{"formula": "Al2Ca4Si2O11(31-1) surface", "sg": "C2", "xc": "r2SCAN", "E_surf [J/m2]": 1.3}
{"formula": "Cu2AgGeTe4(112) surface", "sg": "I-42m", "xc": "r²SCAN+rVV10", "E_surf [J/m2]": 0.5}
{"formula": "Cd2Rb2O3(001) surface", "sg": "P2_1/c", "xc": "r2SCAN", "E_surf [J/m2]": 0.5}
{"formula": "AlTiZr(10-12) surface", "sg": "P6_3/mmc", "xc": "r²SCAN+rVV10", "E_surf [J/m2]": 2.1}
{"formula": "Al7GaIn24N32(1-11) surface", "sg": "P1", "xc": "r2SCAN", "E_surf [J/m2]": 1.6}
{"formula": "K3S2H(130) surface", "sg": "P2_1/c", "xc": "r²SCAN+rVV10", "E_surf [J/m2]": 0.3}
{"formula": "Hf2BN(111) surface", "sg": "Cmcm", "xc": "r2SCAN", "E_surf [J/m2]": 2.1}
{"formula": "Ru2CuO6(10-11) surface", "sg": "P321", "xc": "r2SCAN", "E_surf [J/m2]": 1.3}
{"formula": "Ir3La2Ge5(101) surface", "sg": "Ibam", "xc": "r2SCAN", "E_surf [J/m2]": 1.1}
{"formula": "Al11GaSr8O24Se2(211) surface", "sg": "P-4", "xc": "r2SCAN", "E_surf [J/m2]": 1.3}
{"formula": "Hf3Ge2(111) surface", "sg": "P4/mbm", "xc": "PBEsol", "E_surf [J/m2]": 2.1}
{"formula": "Zr4O(10-11) surface", "sg": "R-3", "xc": "PBEsol", "E_surf [J/m2]": 2.0}
{"formula": "Ge7Si", "sg": "P-43m", "case": "(210) surface", "xc": "r2SCAN", "E_surf [J/m2]": 1.2}
{"formula": "CaCu2V2O8", "sg": "P21/c", "case": "(111) surface", "xc": "r²SCAN+U", "E_surf [J/m2]": 0.6}
{"formula": "MgZr4O4N", "sg": "I4/m", "case": "(310) surface", "xc": "r2SCAN", "E_surf [J/m2]": 1.3}
{"formula": "SnGd3O(111) surface", "sg": "Pm-3m", "xc": "r²SCAN+rVV10", "E_surf [J/m2]": 1.1}
{"formula": "Cs16OF15", "sg": "R-3m", "case": "(11-23) surface", "xc": "r2SCAN", "remark": "perhaps lowered by a distortion", "E_surf [J/m2]": 0.2}
{"formula": "Zn17CoW18N36", "sg": "P-3m1", "case": "(0001) surface", "xc": "r2SCAN", "E_surf [J/m2]": 1.9}
{"formula": "CsCl-type PdLi(310) surface", "xc": "r2SCAN", "E_surf [J/m2]": 1.2}
{"formula": "quadruple perovskite ThMn4Cu3O12(310) surface", "xc": "r2SCAN", "E_surf [J/m2]": 1.4}
{"formula": "ZnCd3O4(210) surface", "sg": "Pmn2_1", "xc": "r2SCAN", "E_surf [J/m2]": 0.9}
{"formula": "OsTa2B2(101) surface", "sg": "P4/mnc", "xc": "r2SCAN", "E_surf [J/m2]": 2.8}
{"formula": "Hf5Ir3", "sg": "P6122", "case": "(0001) surface", "xc": "r2SCAN", "E_surf [J/m2]": 2.0}
{"formula": "CdHg2S3(110) surface", "sg": "Cmc2_1", "xc": "r²SCAN+rVV10", "E_surf [J/m2]": 0.4}